Calculated properties

## MgLu2HfO6 in R-3
DFT-HSE06 results
energy of formation: -3.5 eV/atom